sulvanite-type copper tantalum sulfide | DFT (r2SCAN) | electronic permittivity by r2SCAN: 5.81
CaAgSb in No. 62 | DFT (r2SCAN) | energy of formation: -0.80 eV per atom
YAgCr2O8 in I-4 | r2SCAN+U | density: 4.94 g/cm³ | energy above competing phases: 7 meV/atom
K2PdP2 in No. 63 | r2SCAN+rVV10 | shear modulus: 15 GPa | Young's modulus: 38 GPa